DFT results

Calculations on gaseous OsF5 (name: osmium pentafluoride) with ωB97M-V//ωB97X-D3(BJ) yield a ground-state multiplicity of 4. With ωB97M-V//ωB97X-D3(BJ), we obtain for gaseous Ti(NMe2)(OH)2⁺ (cation of: (dimethylamido)dihydroxotitanium) a ground-state multiplicity of 1. Calculations on gaseous PtF2 (name: platinum difluoride) with ωB97M-V//ωB97X-D3(BJ) yield a ground-state multiplicity of 3. Calculations on gaseous Sn(dmp)2 (dmp: 3-dimethylaminopropyl) with ωB97M-V//PBE0-D3(BJ) yield a spin multiplicity of the ground state of 1. With ωB97M-V//ωB97X-D3(BJ), we obtain for gaseous Mn(MeCp)(CO)2⁺ (cation of: dicarbonyl(methylcyclopentadienyl)manganese) a ground-state multiplicity of 4. Calculations on gaseous RuClF4 with ωB97M-V//ωB97X-D3(BJ) yield a ground-state multiplicity of 4. Calculations on gaseous Ru(CO)3(PH3)⁺ (cation of: tricarbonyl(phosphine)ruthenium) with ωB97M-V//ωB97X-D3(BJ) yield a ground-state multiplicity of 2. Calculations on gaseous PtF4 with ωB97M-V//PBE0-D3(BJ) (remark: spin-orbit coupling is treated only roughly) yield a spin multiplicity of the ground state of 3. With ωB97M-V//ωB97X-D3(BJ), we obtain for gaseous LuH2⁻ (anion of: lutetium dihydride) a ground-state multiplicity of 1. With ωB97M-V//PBE0-D3(BJ), we obtain for gaseous AsF a spin multiplicity of the ground state of 3. Calculations on gaseous Ir(O)H⁻ (anion of: hydridooxoiridium) with ωB97M-V//ωB97X-D3(BJ) yield a ground-state multiplicity of 2. With ωB97M-V//ωB97X-D3(BJ), we obtain for gaseous TiHF⁺ (cation of: fluorohydridotitanium) a ground-state multiplicity of 2.